Crystal  System  Functional  Remark  Result
a-HfO2 (6.7 OH/nm²)  reaction [C6H6N]* + GaCl3 → Cl* + [C6H6N]GaCl2 at a full inhibitor layer of aniline (bound by aniline + OH* → C6H6N* + H2O; 4.2 per nm²), in-plane cell area 1.19 nm², pressure of the gas 10 Pa  transition-state theory on HSE06-D3(BJ)//r²SCAN+rVV10  not checked against measurements; from a constrained structure, not a true saddle; in the adsorbed product the ligand only bridges to the surface; one patch of a glass that a learned potential made; the top may be a constrained point on the way into the layer; with estimated vibrations  log10 of the rate constant of the reverse reaction in s⁻¹ at 250 °C 1.0
a-SiO2 (4.1 OH/nm²)  reaction O-H* + Si(NCO)4 → O-Si(NCO)3* + HNCO at a full inhibitor layer of (dimethylamino)trimethylsilane (bound by SiMe3(NMe2) + H* → SiC3H9* + C2H7N; 2.8 per nm²), in-plane cell area 1.45 nm², pressure of the gas 10 Pa  transition-state theory on rev-vdW-DF2//r²SCAN+rVV10  not checked against measurements; one patch of a glass that a learned potential made; the slab has a lower form; with estimated vibrations  log10(net TOF / s⁻¹) at 150 °C, without competing reactions -27.5; log10(net TOF / s⁻¹) at 250 °C, without competing reactions -23.0; log10(net TOF / s⁻¹) at 350 °C, without competing reactions -19.9